Calculated properties

compound, method, ideal work of separation [J/m2], minimum atom–atom distance between film and substrate [Å], dipole potential step across the interface [eV]
"film of hexagonal BN(0001) on tetragonal CuAlS2(110), lattice match 2", r2SCAN+rVV10, 0.257, 3.21, -0.166